Calculated properties

alpha-ThSi2-type LaSi2, relaxed using the r2SCAN functional | r2SCAN + Boltzmann transport with a constant mean free path (remark: this method missed its lab check) | apparent carrier density 1/(e·abs(⟨RH⟩)) at 295 K: 4.45 ×10²² cm⁻³ | Hall mobility per nm of mean free path at 295 K: 0.979 cm2/V·s
tetragonal polymorph of Hf0.5Zr0.5O2 (P42/nmc) with cerium replacing 12.5% of the host cations, polar-phase (111) in-plane lattice, ε∥ = -2%, this phase in its lowest-energy epitaxial orientation, single quasirandom Hf14Zr14Ce4O64 supercell | r2SCAN meta-GGA (remark: not checked against measurements; the tetragonal cell is distorted, and is tetragonal only on average) | tr(ε∞)/3: 5.08
gaseous HfCl2(NH3), name: amminedichlorohafnium | binary-encounter-Bethe (BEB) theory on Hartree-Fock orbitals with an ωB97M-V threshold (remark: not checked against measurements; Hartree-Fock's electronic state may differ from DFT's; spin-contaminated) | electron-impact ionisation rate coefficient for Maxwellian electrons at kT = 2 eV: 1.8e-15 m³/s | electron-impact ionisation rate coefficient for Maxwellian electrons at kT = 3 eV: 8.1e-15 m³/s | electron-impact ionisation rate coefficient for Maxwellian electrons at kT = 5 eV: 3.4e-14 m³/s | electron-impact ionisation rate coefficient for Maxwellian electrons at kT = 10 eV: 1.3e-13 m³/s
Si at the Σ5 (210)[001] symmetric tilt grain boundary in bcc Mo, substituting for Mo 0.3 Å from the boundary plane, one solute atom per 0.89 nm² | r2SCAN meta-GGA (remark: this method missed its lab check) | segregation energy relative to a substitutional site in bulk Mo (negative = favorable segregation): -1.40 eV